Computed values

DyNi2Si2 in I4/mmm was studied in MGGAC, where its DOS near EF (about ±0.2 eV) equals 0.752 states/eV per atom, its spin polarisation near the Fermi level equals -31.76 % and its highest spin magnetic moment among all atomic sites equals 4.805 μ_B. the (100) LaNiGe surface in P4/nmm (10.5 Å thick film) was studied in mBEEF, where its DOS near EF (about ±0.2 eV) equals 0.804 states/eV per atom. Within r²SCAN+rVV10, the (100) Zr2CoNi surface in P21/m (9.8 Å thick film) is found to have a DOS near EF (about ±0.2 eV) of 0.845 states/eV per atom. VO in P4/nmm was studied in mBEEF, where its DOS near EF (about ±0.2 eV) equals 0.648 states/eV per atom and its average vF equals 3.849 10⁵ m/s.